| Compound | Space group | Functional | Result | measured |
|---|---|---|---|---|
| Rb$_{2}$BaTe$_{2}$ | #164 | r2SCAN+rVV10 | calculated E$_{g}$^dir 2.55 eV | - |
| Li2TiMoO6 | R3 | hybrid DFT (HSE06) | calculated E$_{g}$^dir 4.13 eV | - |
| CsCu$_{3}$O$_{2}$ | #164 | hybrid DFT (HSE06) | calculated E$_{g}$^dir 3.00 eV | - |
| KSrTaO$_{4}$ | #107 | hybrid DFT (HSE06) | calculated E$_{g}$^dir 3.81 eV | - |
| Li$_{2}$EuTe$_{2}$ | #164 | r2SCAN+rVV10 | calculated E$_{g}$^dir 0.60 eV | - |
| Tl$_{2}$HgO$_{2}$ | #139 | hybrid DFT (HSE06) | calculated E$_{g}$^dir 1.03 eV | - |
| chromium(II) chloride (CrCl$_{2}$) | #12 | HSE06+D3 | calculated E$_{g}$^dir 3.32 eV; mass density 3.11 g/cm^3 | CrCl2 (Pnnm): density 2.88 g/cm³ (298 K) |
| Rb$_{2}$Na$_{3}$AlO$_{4}$ | #5 | hybrid DFT (HSE06) | calculated E$_{g}$^dir 4.07 eV | - |
| Sb2TeS2 | Pnma | hybrid DFT (HSE06) | calculated E$_{g}$^dir 1.08 eV | - |
| CsAlSiO$_{4}$ | #159 | hybrid DFT (HSE06) | calculated E$_{g}$^dir 6.46 eV | - |
| Li3SbO3 | R-3 | hybrid DFT (HSE06) | calculated E$_{g}$^dir 4.31 eV | - |
| HfBr$_{2}$F$_{2}$ | #123 | hybrid DFT (HSE06) | calculated E$_{g}$^dir 3.92 eV | - |